IrGd₅LaSe₂ (Amm2); MACE-MPA-0 (machine-learned potential) (remark: without LO-TO splitting); highest optical phonon frequency at Γ 139 1/cm